{"formula": "MoV2N", "sg": "P4/nmm", "xc": "DFT (r2SCAN)", "E_form [eV/atom]": -0.42}
{"formula": "As4 Lu3 Zr1", "sg": "#65", "xc": "DFT (r2SCAN)", "θ_D from the mean sound velocity [K]": 329.9}
{"formula": "C2 Co1 Pu1", "sg": "#38", "xc": "DFT (LDA)", "near-Fermi-level density of states (DOS, window half-width ≈ 0.2 eV) [states/eV per atom]": 1.843, "mean magnitude of the group velocity on the Fermi surface [10⁵ m/s]": 0.815, "spin polarization near E_F [%]": 85.52, "highest spin magnetic moment among all atomic sites [μ_B]": 4.671}
{"formula": "B6NP5", "sg": "Pmm2", "case": "-3% biaxial strain in the (001) plane", "xc": "DFT (PBEsol)", "conduction-band effective mass [mₑ]": 0.37}